Simulation summary

Calculations on a self-trapped electron in orthorhombic perovskite YScO₃ with DFT (r2SCAN) yield a trapping energy of 0.47 eV, a level below conduction band of 1.33 eV, a distortion energy of 0.86 eV and a hopping barrier of 0.13 eV.

With DFT (r2SCAN), we obtain for a self-trapped hole in CoSbS₃ (Pnma) (remark: no self-trapped carrier was found) a trapping energy of 0.00 eV.

Calculations on a self-trapped hole in delafossite AgRhO2 (R-3m) with DFT (r2SCAN) (remark: no self-trapped carrier was found) yield a trapping energy of 0.00 eV.

Calculations on a self-trapped hole in AgAuO₂ (P2₁/c) with DFT (r2SCAN) (remark: no self-trapped carrier was found) yield a trapping energy of 0.00 eV.